{"formula": "La2IrRh2Hg", "sg": "C2/m", "xc": "PET-MAD-S 1.6 (machine-learned potential)", "mean atomic volume [Å^3/atom]": 20.2}